Simulation summary

Within r²SCAN, LaZnAl in Imm2, no. 44 ((001) biaxial strain, ε = -2%) (remark: without LO-TO splitting) is found to have an ω_max(Γ) of 277 cm⁻¹.

Within HSE, ordered Rb0.5Cs0.25K0.25AgS in C2/m, no. 12 (under biaxial strain of +2% in the (100) plane, other dimensions fixed) (remark: without LO-TO splitting) is found to have an ω_max(Γ) of 245 cm⁻¹.

FrGaO2 in I-42d, no. 122 ((001) biaxial strain, ε = -1.2%) was studied in r²SCAN (remark: without LO-TO splitting), where its ω_max(Γ) equals 833 cm⁻¹.

Within PET-MAD-S 1.6 (machine-learned potential), VWN in Imma, no. 74 (remark: without LO-TO splitting) is found to have an ω_max(Γ) of 611 cm⁻¹.

Cs3Au2I in Immm, no. 71 (ε_[001] = -1%, uniaxial) was studied in r²SCAN (remark: without LO-TO splitting), where its ω_max(Γ) equals 84 cm⁻¹.

MnNbPt2 in P4/mmm, no. 123 was studied in r²SCAN (remark: without LO-TO splitting), where its ω_max(Γ) equals 214 cm⁻¹.

Within GGA-PBEsol, K2NiF4-type Ba2ZrO4 (ε_[100] = +2%, uniaxial) (remark: without LO-TO splitting) is found to have an ω_max(Γ) of 541 cm⁻¹.

Zr2MnVPt4 in Cmmm, no. 65 was studied in GGA-PBEsol (remark: doubtful; without LO-TO splitting), where its ω_max(Γ) equals 251 cm⁻¹.

Within r²SCAN, Sr4Te3 in R-3m, no. 166 (at 0.5 GPa) (remark: without LO-TO splitting) is found to have an ω_max(Γ) of 154 cm⁻¹.

Au2HgSiSSe3 in Cm, no. 8 was studied in r²SCAN (remark: without LO-TO splitting), where its ω_max(Γ) equals 489 cm⁻¹.

KCN in Pmmn (+6.75% shear strain between [001] and [100]) was studied in r²SCAN (remark: without LO-TO splitting), where its ω_max(Γ) equals 2141 cm⁻¹.

Within GGA-PBEsol, ordered Al0.75Ga0.25P0.5As0.5 in Amm2, no. 38 (uniaxial ε_[100] = +1.6%, ε_⊥ = 0) (remark: without LO-TO splitting) is found to have an ω_max(Γ) of 412 cm⁻¹.

Within GGA-PBEsol, Be2Zn3Se4Te in R3m, no. 160 ((11-20) biaxial strain, ε = -1%) (remark: without LO-TO splitting) is found to have an ω_max(Γ) of 551 cm⁻¹.

Within r²SCAN, Au2InO4 in I41/a, no. 88 (at the lattice parameters of Cu2InO4) (remark: without LO-TO splitting) is found to have an ω_max(Γ) of 678 cm⁻¹.

Within PET-OMat-S (machine-learned potential), MgScGa in P63/mmc (remark: without LO-TO splitting) is found to have an ω_max(Γ) of 322 cm⁻¹.

HfAs in P4/nmm, no. 129 was studied in PET-MAD-S 1.6 (machine-learned potential) (remark: without LO-TO splitting), where its ω_max(Γ) equals 229 cm⁻¹.